Calculated properties

compound, space group, case, theory, remark, result
SiO₂ on polar GaN surfaces, -, Si atom (bonded to 3 O at 1.58 to 1.60 Å and 1 H at 1.60 Å; bonded to the added H; 1.9 Å into the amorphous SiO2 from the interface at the Ga face (0001) of GaN) at an O vacancy with added H (charge +1; 0.9 Å into the amorphous SiO2 from the interface at the Ga face (0001) of GaN) in a stack, PBEsol ΔSCF on HSE06 geometries, atoms' shifts narrowly missed their lab check; one small model of the interface; the frozen core made Si's shifts 12% too large in test molecules, "E_B(Si 2p, with defect) − E_B(Si 2p, same atom without defect) 0.67 eV; Si 2p binding-energy shift excluding final-state screening, vs. the same atom with no defect 0.90 eV; final-state term of ΔE_B(Si 2p) relative to the same atom in the defect-free model -0.23 eV"
SiO₂/4H-SiC(11̄00), -, Si atom (bonded to 3 C at 1.87 to 1.99 Å; 1.9 Å from the defect's centre; 1.8 Å into the 4H-SiC from the interface) at a C vacancy (charge 0; 3.7 Å into the 4H-SiC from the interface) in a stack, PBEsol ΔSCF on HSE06 geometries, atoms' shifts narrowly missed their lab check; one small model of the interface; the frozen core made Si's shifts 12% too large in test molecules, "Si 2p binding energy minus its average over interior sites of the 4H-SiC without the defect -0.47 eV; Si 2p binding energy shift due to initial-state effects, relative to the line averaged over the 4H-SiC interior before the defect is introduced 0.04 eV; screening contribution to the Si 2p binding-energy shift, referenced to the average peak position inside the 4H-SiC without the defect -0.51 eV"
nitrided SiO₂ film on the Si(001) substrate, -, "Si atom (bonded to 1 O at 1.64 Å, 1 N at 1.74 Å and 2 Si at 2.34 to 2.36 Å; bonded to the added O; 1.2 Å into the Si from the interface) at a regular Si-Si bond with added O (charge 0; 1.1 Å into the Si from the interface) in a stack", r2SCAN ΔSCF on HSE06 geometries, atoms' shifts narrowly missed their lab check; one small model of the interface; the frozen core made Si's shifts 12% too large in test molecules, Si 2p XPS chemical shift from the mean binding energy inside the defect-free silicon 1.47 eV
CuAu-I ordered InGaAs₂, -, "pair made of an interstitial H atom and a Si atom occupying an In lattice site, In and Ga in alternate (001) planes (the real alloy is mostly random), charge 0, atom: Si with 1 H at 1.52 Å and 4 As at 2.39 to 2.91 Å, part of the defect", r2SCAN ΔSCF, such values missed their lab check; one k-point can split like atoms by about 0.3 eV; the frozen core may make Si's shifts 10 to 20% too large, "Si 2p XPS chemical shift vs. Si on the Ga site (q = +1) -0.78 eV; initial-state component of the Si 2p XPS chemical shift, referenced to silicon substituting for gallium in the +1 charge state -0.85 eV; final-state screening term in ΔE_B(Si 2p) relative to Si_Ga(q = +1) 0.07 eV"
Si₃N₄ on polar GaN surfaces, -, Si atom (bonded to 3 N at 1.75 to 1.83 Å and 1 Si at 2.57 Å; 1.3 Å from the defect's centre; 3.3 Å into the amorphous Si3N4 from the interface at the N face (000-1) of GaN) at an N vacancy (charge +1; 4.0 Å into the amorphous Si3N4 from the interface at the N face (000-1) of GaN) in a stack, PBEsol ΔSCF on HSE06 geometries, atoms' shifts narrowly missed their lab check; one small model of the interface; the frozen core made Si's shifts 12% too large in test molecules, "E_B(Si 2p, with defect) − E_B(Si 2p, same atom without defect) 0.53 eV; Si 2p binding-energy shift excluding final-state screening, vs. the same atom with no defect 1.02 eV; final-state term of ΔE_B(Si 2p) relative to the same atom in the defect-free model -0.49 eV"
a-HfO₂/a-SiO₂ stack, -, Si atom (bonded to 4 O at 1.61 to 1.67 Å; 3.8 Å from the defect's centre; 0.8 Å into the amorphous SiO2 from the interface) at interstitial O (charge +2; 1.8 Å into the amorphous HfO2 from the interface) in a stack, PBEsol ΔSCF on HSE06 geometries, atoms' shifts narrowly missed their lab check; one small model of the interface; includes a wider rearrangement of the stack; atoms move off their sites; the frozen core made Si's shifts 12% too large in test molecules, "Si 2p core-level shift with respect to the mean binding energy in the interior of a-SiO₂ without the defect 0.60 eV; ΔE_init(Si 2p) relative to the mean binding energy inside defect-free a-SiO₂ 0.92 eV; ΔBE(Si 2p), final-state component, w.r.t. avg. BE inside defect-free a-SiO₂ -0.32 eV"
HfO₂/SiO₂ bilayer on (001)-oriented Si₀.₅Ge₀.₅ epitaxially strained to the Si lattice, -, "Si atom (bonded to 1 P at 2.29 Å and 3 Si at 2.35 to 2.40 Å; bonded to the added P; 1.8 Å into the Si0.5Ge0.5 from the Si0.5Ge0.5/SiO2 interface at the channel's upper face) at a Si dangling bond (backed by one Ge, one O and one Si) with P in place of the Si (charge 0; 0.5 Å into the Si0.5Ge0.5 from the Si0.5Ge0.5/SiO2 interface at the channel's upper face) in a stack", PBEsol ΔSCF on HSE06 geometries, atoms' shifts narrowly missed their lab check; one small model of the interface; the alloy is an ordered stand-in; the frozen core made Si's shifts 12% too large in test molecules, "E_B(Si 2p, with defect) − E_B(Si 2p, same atom without defect) 0.22 eV; Si 2p binding-energy shift excluding final-state screening, vs. the same atom with no defect 0.26 eV; final-state term of ΔE_B(Si 2p) relative to the same atom in the defect-free model -0.04 eV"
disilicon dinitride oxide, Cmc2₁, "vanadium atom occupying a Si lattice site, charge +1, atom: Si with 1 O at 1.61 Å and 3 N at 1.71 to 1.76 Å, 3.0 Å from the defect", r2SCAN ΔSCF, such values missed their lab check; the frozen core may make Si's shifts 10 to 20% too large, Si 2p core-level shift relative to the perfect crystal 0.79 eV; Si 2p initial-state CLS vs. defect-free bulk 0.87 eV; final-state term of the Si 2p CLS (referenced to the defect-free bulk) -0.08 eV
SiO₂/strained-Si₀.₇₅Ge₀.₂₅(001) (in-plane lattice constant of Si), -, Si atom (bonded to 3 Si at 2.33 to 2.34 Å and 1 Ge at 2.39 Å; 2.9 Å from the defect's centre; 7.8 Å into the Si0.75Ge0.25 from the interface) at interstitial H (charge +1; 8.1 Å into the Si0.75Ge0.25 from the interface) in a stack, HSE06 ΔSCF, atoms' shifts narrowly missed their lab check; one small model of the interface; the alloy is an ordered stand-in; the frozen core made Si's shifts 12% too large in test molecules, E_B(Si 2p) − ⟨E_B⟩(Si 2p inside defect-free Si₀.₇₅Ge₀.₂₅) 0.32 eV
La-doped HfO₂/SiO₂ gate stack on Si(001), -, Si atom (bonded to 1 B at 2.08 Å and 3 Si at 2.38 to 2.46 Å; bonded to the added B; 1.6 Å into the Si from the Si/SiO2 interface at the channel's lower face) at a Si dangling bond (backed by two Si and one O) with B in place of the Si (charge 0; 1.0 Å into the Si from the Si/SiO2 interface at the channel's lower face) in a stack, HSE06 ΔSCF, atoms' shifts narrowly missed their lab check; one small model of the interface; the frozen core made Si's shifts 12% too large in test molecules, Si 2p XPS chemical shift from the mean binding energy inside the defect-free silicon 0.03 eV
α-Al2O3, R-3c, "C on O's site next to Si on Al's site, charge -3, atom: Si with 1 C at 1.70 Å and 2 O at 1.80 Å, part of the defect", HSE06 ΔSCF on r2SCAN geometries, such values missed their lab check; the frozen core may make Si's shifts 10 to 20% too large, Si 2p XPS chemical shift vs. Si on the Al site (q = +1) -6.28 eV
orthorhombic Hf₀.₅Zr₀.₅O₂(100) film on an amorphous SiO₂ substrate, -, Si atom (bonded to 1 H at 1.42 Å and 3 O at 1.61 to 1.66 Å; bonded to the added H; 1.1 Å into the amorphous SiO2 from the interface) at an O vacancy with added 2 H (charge 0; 0.3 Å into the amorphous SiO2 from the interface) in a stack, r2SCAN ΔSCF on HSE06 geometries, atoms' shifts narrowly missed their lab check; one small model of the interface; the alloy is an ordered stand-in; atoms move off their sites; the frozen core made Si's shifts 12% too large in test molecules, Si 2p core-level shift with respect to the mean binding energy in the interior of a-SiO₂ without the defect -0.60 eV
amorphous SiO2 between TiN(001) electrodes with 1.7 more O per nm², -, Si atom (bonded to 3 O at 1.66 to 1.74 Å and 1 Ti at 2.78 Å; 1.2 Å from the defect's centre; 2.6 Å into the amorphous SiO2 from the electrode's outer plane) at an O vacancy (1.9 Å into the amorphous SiO2 from the electrode's outer plane) in a stack, LAK ΔSCF on r2SCAN geometries, atoms' shifts narrowly missed their lab check; one small model of the interface; the frozen core made Si's shifts 12% too large in test molecules, "E_B(Si 2p, with defect) − E_B(Si 2p, same atom without defect) -1.52 eV"
Si₂N₂O-on-silicon system with (001) substrate orientation, -, Si atom (bonded to 1 N at 1.76 Å and 3 Si at 2.35 to 2.47 Å; 1.3 Å from the defect's centre; 0.7 Å into the Si from the interface) at an O vacancy (charge 0; 0.5 Å into the amorphous Si2N2O from the interface) in a stack, r2SCAN ΔSCF on HSE06 geometries, atoms' shifts narrowly missed their lab check; one small model of the interface; the frozen core made Si's shifts 12% too large in test molecules, "E_B(Si 2p, with defect) − E_B(Si 2p, same atom without defect) -0.61 eV"
cubic boron monoarsenide, F4̄3m, "pair made of an interstitial H atom and a Si atom occupying a B lattice site, charge 0, atom: Si with 1 H at 1.52 Å and 4 As at 2.27 to 2.43 Å, part of the defect", r2SCAN ΔSCF, such values missed their lab check; one k-point can split like atoms by about 0.3 eV; the frozen core may make Si's shifts 10 to 20% too large, "Si 2p XPS chemical shift vs. Si on the B site (q = +1) -1.04 eV; initial-state component of the Si 2p XPS chemical shift, referenced to silicon substituting for boron in the +1 charge state -1.11 eV; final-state screening term in ΔE_B(Si 2p) relative to Si_B(q = +1) 0.07 eV"
Si₀.₅Ge₀.₅ grown pseudomorphically on Si(001), -, Si atom (bonded to 2 Si at 2.35 to 2.59 Å and 2 Ge at 2.38 to 2.49 Å; 2.1 Å from the defect's centre; 3.5 Å into the Si0.5Ge0.5 from the interface) at a Ge vacancy (charge -2; 2.1 Å into the Si0.5Ge0.5 from the interface) in a stack, r2SCAN ΔSCF on HSE06 geometries, atoms' shifts narrowly missed their lab check; one small model of the interface; the frozen core made Si's shifts 12% too large in test molecules, "E_B(Si 2p, with defect) − E_B(Si 2p, same atom without defect) -0.70 eV"
Si3N4 on Si(001), -, Si atom (bonded to 1 H at 1.50 Å and 3 N at 1.67 to 1.74 Å; bonded to the added H; 1.8 Å into the amorphous Si3N4 from the interface) at an N vacancy with added H (charge 0; 0.3 Å into the amorphous Si3N4 from the interface) in a stack, PBEsol ΔSCF on HSE06 geometries, atoms' shifts narrowly missed their lab check; one small model of the interface; atoms move off their sites; the frozen core made Si's shifts 12% too large in test molecules, "E_B(Si 2p, with defect) − E_B(Si 2p, same atom without defect) -0.56 eV; Si 2p binding-energy shift excluding final-state screening, vs. the same atom with no defect -0.53 eV; final-state term of ΔE_B(Si 2p) relative to the same atom in the defect-free model -0.03 eV"
Hf₀.₅Zr₀.₅O₂/SiO₂/(001) Si heterostructure, -, Si atom (bonded to 4 O at 1.59 to 1.62 Å; 3.5 Å from the defect's centre; 1.7 Å into the amorphous SiO2 from the SiO2/Hf0.5Zr0.5O2 interface nearest the channel's lower face) at an O vacancy (charge +2; 0.9 Å into the amorphous Hf0.5Zr0.5O2 from the SiO2/Hf0.5Zr0.5O2 interface nearest the channel's lower face) in a stack, PBEsol ΔSCF on HSE06 geometries, atoms' shifts narrowly missed their lab check; one small model of the interface; includes a wider rearrangement of the stack; atoms move off their sites; the frozen core made Si's shifts 12% too large in test molecules, "E_B(Si 2p, with defect) − E_B(Si 2p, same atom without defect) -0.17 eV; Si 2p binding-energy shift excluding final-state screening, vs. the same atom with no defect -0.31 eV; final-state term of ΔE_B(Si 2p) relative to the same atom in the defect-free model 0.14 eV"
alpha-quartz GeO2, P3121, "Hf on Ge's site next to Si on Ge's site, charge 0, atom: Si with 4 O at 1.61 to 1.64 Å, part of the defect", r2SCAN ΔSCF, such values missed their lab check; the frozen core may make Si's shifts 10 to 20% too large, "Si 2p XPS chemical shift vs. Si on the Ge site (q = 0) -0.26 eV; initial-state component of the Si 2p XPS chemical shift, referenced to silicon substituting for germanium in the 0 charge state -0.24 eV; final-state screening term in ΔE_B(Si 2p) relative to Si_Ge(q = 0) -0.02 eV"
zinc-blende AlAs, F-43m, "Si on Al's site next to interstitial H, charge 0, atom: Si with 1 H at 1.55 Å and 4 As at 2.39 to 2.84 Å, part of the defect", HSE06 ΔSCF on r2SCAN geometries, such values missed their lab check; one k-point can split like atoms by about 0.3 eV; the frozen core may make Si's shifts 10 to 20% too large, Si 2p XPS chemical shift vs. Si on the Al site (q = +1) -0.74 eV
Si₃N₄ on polar Al₀.₂₅Ga₀.₇₅N surfaces, -, Si atom (bonded to 3 N at 1.70 to 1.77 Å and 1 Se at 2.30 Å; bonded to the added Se; 2.1 Å into the amorphous Si3N4 from the interface at the metal face (0001) of Al0.25Ga0.75N) at an N dangling bond (backed by two Si and one Al) with Se in place of the N (charge +2; 1.4 Å into the amorphous Si3N4 from the interface at the metal face (0001) of Al0.25Ga0.75N) in a stack, r2SCAN ΔSCF on HSE06 geometries, atoms' shifts narrowly missed their lab check; one small model of the interface; includes a wider rearrangement of the stack; its carriers may lie in a trap of the stack's own; a bond of the stack has broken; the frozen core made Si's shifts 12% too large in test molecules, "E_B(Si 2p, with defect) − E_B(Si 2p, same atom without defect) 0.33 eV"
wurtzite AlN, P63mc, "Sc on Al's site next to Si on Al's site, charge -1, atom: Si with 3 N at 1.78 to 1.83 Å, 1 Al at 2.56 Å and 1 Sc at 2.59 Å, part of the defect", PBEsol ΔSCF on r2SCAN geometries, such values missed their lab check; the frozen core may make Si's shifts 10 to 20% too large, Si 2p XPS chemical shift vs. Si on the Al site (q = +1) -2.47 eV
amorphous Al2O3 on amorphous SiO2, -, Si atom (bonded to 3 O at 1.62 to 1.63 Å and 1 Si at 2.44 Å; 1.2 Å from the defect's centre; 5.6 Å into the amorphous SiO2 from the interface) at an O vacancy (charge 0; 4.8 Å into the amorphous SiO2 from the interface) in a stack, PBEsol ΔSCF on HSE06 geometries, atoms' shifts narrowly missed their lab check; one small model of the interface; the frozen core made Si's shifts 12% too large in test molecules, "Si 2p core-level shift with respect to the mean binding energy in the interior of a-SiO₂ without the defect -0.50 eV; ΔE_init(Si 2p) relative to the mean binding energy inside defect-free a-SiO₂ -0.03 eV; ΔBE(Si 2p), final-state component, w.r.t. avg. BE inside defect-free a-SiO₂ -0.47 eV"
bilayer model 2 of a-SiO₂ on top of a-InGaZnO₄, -, Si atom (bonded to 3 O at 1.59 to 1.60 Å and 1 F at 1.61 Å; bonded to the added F; 3.4 Å into the amorphous SiO2 from the interface) at an O vacancy with added 2 F (charge 0; 1.8 Å into the amorphous SiO2 from the interface) in a stack, r2SCAN ΔSCF on HSE06 geometries, atoms' shifts narrowly missed their lab check; one small model of the interface; the frozen core made Si's shifts 12% too large in test molecules, Si 2p core-level shift with respect to the mean binding energy in the interior of a-SiO₂ without the defect 0.00 eV
Al₂O₃-on-silicon system with (001) substrate orientation, -, Si atom (bonded to 1 O at 1.63 Å and 3 Si at 2.35 to 2.43 Å; 3.5 Å from the defect's centre; 0.7 Å into the Si from the interface) at an O vacancy with added 2 H (charge +2; 1.0 Å into the amorphous Al2O3 from the interface) in a stack, PBEsol ΔSCF on HSE06 geometries, atoms' shifts narrowly missed their lab check; one small model of the interface; includes a wider rearrangement of the stack; the passivant doesn't stay bonded at the defect; the frozen core made Si's shifts 12% too large in test molecules, "Si 2p XPS chemical shift from the mean binding energy inside the defect-free silicon 0.74 eV; ΔE_init(Si 2p) relative to the mean binding energy inside the defect-free Si 0.48 eV; Si 2p final-state shift, referenced to the mean peak position in the interior of the pristine Si 0.26 eV"
4H-carborundum, P6₃mc, "vanadium atom occupying a Si lattice site, 4H polytype, charge +1, on the Si site with 4 C at 1.89 to 1.90 Å, atom: Si with 4 C at 1.87 to 1.91 Å, 3.1 Å from the defect", r2SCAN ΔSCF, such values missed their lab check; the frozen core may make Si's shifts 10 to 20% too large, Si 2p XPS chemical shift vs. the equivalent site in the defect-free crystal 0.47 eV; Si 2p binding energy minus its site-averaged value in the defect-free lattice 0.45 eV; initial-state contribution to the Si 2p core-level shift relative to the same site in the perfect crystal 0.52 eV; final-state contribution to the Si 2p core-level shift relative to the same site in the perfect crystal -0.05 eV
Si₄O₅N₂-on-silicon system with (001) substrate orientation, -, Si atom (bonded to 3 O at 1.63 to 1.64 Å and 1 N at 1.72 Å; bonded to the added O; 2.7 Å into the amorphous Si4O5N2 from the interface) at an N dangling bond (backed by two Si) with O in place of the N (charge 0; 3.6 Å into the amorphous Si4O5N2 from the interface) in a stack, r2SCAN ΔSCF on HSE06 geometries, atoms' shifts narrowly missed their lab check; one small model of the interface; the frozen core made Si's shifts 12% too large in test molecules; includes this model's interface dipole, Si 2p XPS chemical shift from the mean binding energy inside the defect-free silicon 3.50 eV